r2SCAN meta-GGA gives LaOSe (Cmce) a bulk elastic modulus of 88 GPa.
r2SCAN meta-GGA gives hafnium molybdate (HfMo2O8) (P-3m1) a bulk elastic modulus of 31 GPa.
r2SCAN meta-GGA predicts that Na2TaNbO4 (Pm) has a bulk elastic modulus of 141 GPa.
r2SCAN meta-GGA gives silver tantalate (AgTaO3) (R-3c) a bulk elastic modulus of 182 GPa.